Computed values

## FeGa3 [P42/mnm], Te substituting for Ga (3-fold site), 1 in 24
optPBE-vdW results
net spin magnetisation per cell: 0.976 μB
highest spin magnetic moment among all atomic sites: 0.388 μB

## Sc5ZrP6 [C2/m], (010) surface, 16.7 Å film
r²SCAN results
work function Φ: 3.88 eV